DFT results

Task: estimate the DFT (r2SCAN) result for the point defect Cr_Ga in β-gallium(III) oxide in C2/m (lowest-energy structure taken separately for each charge) (remark: the supercell may bias an open shell's anisotropy; not checked against measurements).
Answer: algebraically smallest eigenvalue of Pij, the elastic dipole tensor, in the 0 charge state (positive if the crystal expands) -0.1 eV, P2 (q = 0), elastic dipole tensor eigenvalue with P1 ≤ P2 ≤ P3 (positive for expansion) 0.3 eV and elastic dipole tensor, max. principal value (q = 0, > 0 for expansion) 0.6 eV